## Ca3PbSe4 (space group R-3m)
r²SCAN results
atomic volume: 27 Å3/atom

## hexagonal antiperovskite NaBa3N
r²SCAN results
atomic volume: 44 Å3/atom

## MgZn2N2 (space group Ibca)
r²SCAN results
atomic volume: 12 Å3/atom

## BaAu5Si2 (space group Pnma)
r²SCAN results
atomic volume: 21 Å3/atom